DFT results

Pd₄Sb(010) (space group P1̄) by the study of adsorption in HSE06 (starting from r2SCAN's structures) → HSE06 adsorption energy of H -0.56 eV, HSE06 adsorption energy of S -0.97 eV, E_ads(H) − E_ads(S) (HSE06) 0.41 eV
TiNb₂MoC₄(001) (space group P2₁/m) by the study of adsorption in HSE06 (starting from r2SCAN's structures) → HSE06 adsorption energy of H 0.24 eV
ErBiS₃(100) (space group Pnma), slab: large by the study of adsorption in HSE06 (starting from r2SCAN+rVV10's structures) → HSE06 adsorption energy of H 0.17 eV
CrB-type nickel monoboride(111) by the study of adsorption in HSE06 (starting from r2SCAN's structures) → HSE06 adsorption energy of H -0.46 eV, ΔE_ads(CO) at the HSE06 level -1.14 eV, difference in adsorption energy (H minus CO) at the HSE06 level 0.69 eV
ScHf₃N₄(101̄0) (space group P3̄m1) by the study of adsorption in HSE06 (starting from r2SCAN's structures) → HSE06 adsorption energy of H -1.05 eV, HSE06 adsorption energy of N -0.58 eV, E_ads(H) − E_ads(N) (HSE06) -0.47 eV
Fe₄Sb₂O₉(100) (space group Pbam), slab: large by the study of adsorption in HSE06 (starting from r2SCAN's structures) → HSE06 adsorption energy of H -0.89 eV